Computed values

La-Cu-Al compound La<sub>2</sub>CuAl<sub>7</sub> in P4mm / hybrid DFT (HSE06) / formation energy -0.48 eV atom⁻¹
V-Mo compound V<sub>4</sub>Mo in R-3m / PET-OMAD-S (machine-learned potential) / mean atomic volume 13.4 Å^3/atom
Cu-Ga compound Cu<sub>2</sub>Ga<sub>3</sub> in P-3m1 / DFT (r2SCAN) / mean atomic volume 14.9 Å^3/atom
scandium gallium aluminum nitride ScGaAl<sub>2</sub>N<sub>4</sub> in Cmmm, ε<sub>biax</sub> = +1% in the (100) plane / hybrid DFT (HSE06) / calculated E<sub>g</sub> (direct) 3.592 eV
Mg-Pd-Al compound Mg<sub>2</sub>Pd<sub>2</sub>Al in Immm, +0.5% [001] uniaxial strain / DFT (PBEsol) / mean atomic volume 17.2 Å^3/atom
delafossite CuScO<sub>2</sub> in R-3m, ε<sub>biax</sub> = +1% in the (11-20) plane / DFT (r2SCAN) / strain energy per atom 2.693 meV atom⁻¹ / mean in-plane stress (negative in compression) 3.364 GPa
ZrGeO4 in Cmmm, -0.8% biaxial strain in the (010) plane / DD-r2SCANH / calculated E<sub>g</sub> (direct) 3.966 eV
Ti<sub>2</sub>N<sub>2</sub>O in I4/mmm, in the Hf<sub>2</sub>N<sub>2</sub>O lattice / DFT (PBEsol) (remark: doubtful) / orientationally averaged electronic relative permittivity ε<sub>r</sub>,∞ 9.735 / static refractive index n(0) averaged over directions 3.120
Zr-Ag-Au-In compound Zr<sub>8</sub>AgAuIn<sub>2</sub> in C2/m / DFT (r2SCAN) / formation energy -0.26 eV atom⁻¹
Cs2AgRhCl6 in P-3m1, +1% biaxial strain in the (10-10) plane / DD-RSH-CAM+SOC / calculated band gap 5.22 eV
Rb<sub>2</sub>Ca<sub>2</sub>SbBi in P4mm, +1.5% [100] uniaxial strain / DFT (r2SCAN) / calculated E<sub>g</sub> (direct) 1.744 eV
Ga2SbSe in C2/m / HISS / calculated band gap 0.00 eV
TiSi<sub>3</sub>C<sub>4</sub> in R3m / GFN1-xTB (tight binding) / calculated E<sub>g</sub> (direct) 0.988 eV
Zn<sub>2</sub>MgS<sub>2</sub>Te in Imm2 / hybrid DFT (HSE06) / calculated E<sub>g</sub> (direct) 2.286 eV
α-PtTi, +3% [001] uniaxial strain / hybrid DFT (HSE06) / electronic DOS in a window of about ±0.2 eV centered on the Fermi energy 0.689 states/eV per atom / mean Fermi velocity ⟨v<sub>F</sub>⟩ 4.300 10⁵ m/s / strain energy per atom 11.43 meV atom⁻¹ / uniaxial stress (+ tensile, − compressive) 7.636 GPa
Ti4Ni4In2BiSb in I-4, -0.5% biaxial strain in the (001) plane / r2SCAN+SOC / mean atomic volume 17.3 Å^3/atom
Ga<sub>2</sub>Na<sub>2</sub>S<sub>3</sub>Se in C2 / DFT (r2SCAN) (remark: without LO-TO splitting) / highest phonon wavenumber at q = 0 (without LO–TO splitting) 371 1/cm
NH4At in Imm2 / DFT (PBEsol) (remark: without LO-TO splitting) / highest phonon wavenumber at q = 0 (without LO–TO splitting) 3259 1/cm
rubidium cadmium gallium bromide RbCdGaBr<sub>6</sub> in P312 / DFT (r2SCAN) / crystal density 3.904 g/cm³ / average distance from each atom to its closest neighbor 2.681 Å / length of lattice vector a 6.911 Å / length of lattice vector c 7.681 Å / ⟨d⟩ from the Ga site to its 6 NNs 2.558 Å
Y4Au3Cd in P4/mmm / PET-MAD-S 1.6 (machine-learned potential) / lowest q = 0 optical phonon frequency ν<sub>opt</sub> (minus sign if imaginary) 37.33 1/cm
barium zinc cadmium oxide Ba<sub>2</sub>Zn<sub>3</sub>CdO<sub>6</sub> in C2 / DFT (PBEsol) (remark: doubtful) / orientationally averaged electronic relative permittivity ε<sub>r</sub>,∞ 5.061 / static refractive index n(0) averaged over directions 2.250
delta′-Ti<sub>2</sub>N / MN15-L / electronic DOS in a window of about ±0.2 eV centered on the Fermi energy 0.367 states/eV per atom
MgCN<sub>2</sub> in Pnma / DFT (r2SCAN) / length of lattice vector a 10.79 Å / lattice parameter b 3.254 Å / length of lattice vector c 4.785 Å / crystal density 2.542 g/cm³ / average distance from each atom to its closest neighbor 1.463 Å / shortest N–neighbor distance in the first coordination shell 1.223 Å
Ti2W5 in R-3m / PET-MAD-S 1.6 (machine-learned potential) / modulus of rigidity (Hill average) 87.87 GPa / Hill-averaged Young's modulus 230.7 GPa / C<sub>11</sub> 328.6 GPa / C<sub>12</sub> 151.7 GPa / C<sub>13</sub> 139.0 GPa / C<sub>33</sub> 329.4 GPa